formula; symmetry; functional; remark; result
rhombohedral NaBiTiSnO6; R3; GGA-PBEsol; -; "mean electronic relative permittivity 6.053; long-wavelength refractive index (mean over directions) 2.460; birefringence (extraordinary less ordinary index) -0.218"
tetragonal NaSbN2; I-42d; GGA-PBEsol; doubtful; "mean electronic relative permittivity 5.643; long-wavelength refractive index (mean over directions) 2.376"
hexagonal PbCdSSe; P63mc; GGA-PBE; doubtful; "mean electronic relative permittivity 8.293; long-wavelength refractive index (mean over directions) 2.880"
Pb3Hf2TiO9; P3m1; GGA-PBEsol; -; "mean electronic relative permittivity 6.577; long-wavelength refractive index (mean over directions) 2.565; birefringence (extraordinary less ordinary index) -0.070"